DFT results

PBEsol gives the (10-10) surface plane of wurtzite LiBr (t_film = 7.2 Å) an average distance from each atom to its closest neighbor of 2.430 Å, a vertical distance between the film's topmost and bottommost nuclei of 5.055 Å and a min. internuclear distance of 2.397 Å.
r²SCAN gives the (100) surface plane of Mg2HfGa5 (I4/mmm, tetragonal) (t_film = 8.0 Å) an average distance from each atom to its closest neighbor of 2.849 Å, a vertical distance between the film's topmost and bottommost nuclei of 6.842 Å and a min. internuclear distance of 2.773 Å.